Calculated properties

With r2SCAN with HSE06 band edges, we obtain for a F substitutional on O (F_O) in V2Mg3O8 in R-3m (site 18h at 0.15 0.85 0.58) a (+/0) donor level above the valence band of 3.06 eV and a (+/0) donor level below the conduction band of 1.92 eV. Calculations on the random-alloy phase of Gd1.5Y0.5Ti2O7 in Fd-3m with r2SCAN yield a ΔHf of -3.60 eV atom⁻¹. Calculations on N on O's site in Ca2Pt3O8 in R-3m (site 6c at 0 0 0.1, in equilibrium with the phases into which the crystal would decompose) with r2SCAN with HSE06 band edges (remark: further charges may be stable) yield a defect formation energy at the valence band maximum (q = -1) of 4.11 eV. With r2SCAN with HSE06 band edges, we obtain for a vanadium substitutional on W in W2Sr3O9 in C2/c (remark: further charges may be stable) a (-/2-) double acceptor level above the valence band of 3.71 eV and a (-/2-) double acceptor level below the conduction band of 0.58 eV. With HSE06, we obtain for a pair made of a Mg substitutional on Ga and a S substitutional on P (Mg_Ga–S_P) in zinc-blende GaP in F-43m a binding energy of the complex (isolated defects minus complex) for Mg_Ga[-] + S_P[+] → (Mg_Ga-S_P)[0] of 0.83 eV. Calculations on As on the P site (As_P) in ZnGeAsP in Cc (in the growth that favours it most) with r2SCAN with HSE06 band edges yield a defect formation energy E^f for a mid-gap Fermi level of 0.04 eV. Calculations on P hopping between interstitial positions in BN (zinc-blende, 1- charge state) with HSE06 (remark: The r2SCAN search in the smaller supercell gave a path whose top lies 0.3 eV above this path's highest saddle in that same cell; this method missed its lab check) yield a 3D migration barrier of 5.73 eV. With r2SCAN with HSE06 band edges, we obtain for Ti on Al's site in SrAl4O7 in C2/c (site 8f at 0.17 0.09 0.79) a photoluminescence linewidth at 300 K for recombination of a valence-band hole with the defect in charge state 0 of 0.86 eV. Calculations on the (001) surface of AgCd2AlTe4 in I-42m (ending in half a plane of Cd over 2 Te) with r2SCAN+rVV10 yield a calculated band gap energy at the crystal face of 1.41 eV. Calculations on a neutral Sn vacancy (V_Sn) in Sn2Ni4Ca in I4/mcm (Sn-rich) with r2SCAN (remark: ends as Ni on Sn's site beside a vacancy of Ni) yield an unrelaxed E_form of 3.67 eV. With r2SCAN+rVV10, we obtain for BAsO3 in P21/c an E_exf per unit area of 20.3 meV/Å^2, an E_exfoliation of 41 meV/atom, an ionisation energy of the monolayer of 7.01 eV, a 1L electron affinity of 1.88 eV and a monolayer thickness between outermost atomic centers of 3.73 Å. Calculations on EuNO5H2 in P21 with r2SCAN+rVV10 yield an E_exf per unit area of 54.7 meV/Å^2, an E_exfoliation of 71 meV/atom, an exfoliation energy E_exf with the layer frozen at its bulk geometry of 67.8 meV/Å^2 and an ionisation energy of the monolayer of 8.18 eV. Calculations on Al in dilute solid solution in ScLaSb in I4/mmm with r2SCAN+rVV10 (remark: it replaces Sb; with a chemical potential of -3.01 eV for the replaced atom) yield a solution energy relative to the elemental solute of -0.84 eV. Calculations on a Mg substitutional on Sc (Mg_Sc) in TiScSbO6 in P-31c with r2SCAN with HSE06 band edges yield a (0/-) acceptor level above the valence band of 0.90 eV and a (0/-) acceptor level below the conduction band of 3.53 eV. With r2SCAN+U, we obtain for a (100)-oriented murdochite-type MnNi6O8 surface (terminated by Ni2MnO4 over O, from the bulk band edges) an ionization potential of 5.98 eV. With r2SCAN with HSE06 band edges, we obtain for a N vacancy (V_N) in TaZn2N3 in Cmc21 (site 8b at 0.16 0.17 0.38) a number of singly occupied orbitals in the +3 charge state of 0.00, a number of singly occupied orbitals in the +2 charge state of 1, a number of singly occupied orbitals in the +1 charge state of 0.00, a number of singly occupied orbitals in the 0 charge state of 1, a number of singly occupied orbitals in the -1 charge state of 0.00 and a number of singly occupied orbitals in the -2 charge state of 1.